substitutional Ni replacing one Si atom at a depth of 0.3 Å beneath the Si-terminated C49-TiSi$_2$(021) surface, axes labelled so that a < c < b by RPBE on rescaled rev-vdW-DF2 geometries (remark: the same calculation in rev-vdW-DF2 missed its lab check on pure metals; the real surface would probably be partly covered by its own adatoms) → substitution energy relative to bulk Si and ferromagnetic bulk Ni 0.15 eV, solute segregation energy (zero at the corresponding site 5.1 Å deep, negative where this site is more stable) 0.03 eV